First-principles data

BaPdSi3 (I4mm) by hybrid DFT (HSE06) → density of states N(E) averaged over approximately E_F ± 0.4 eV 0.285 states/eV per atom
tetragonal SrCuO2, Mo substituting for Sr (MoSr), 1 of 8 replaced by DFT (r2SCAN) → density of states N(E) averaged over approximately E_F ± 0.4 eV 0.158 states/eV per atom, spin polarisation near the Fermi level 3.94 %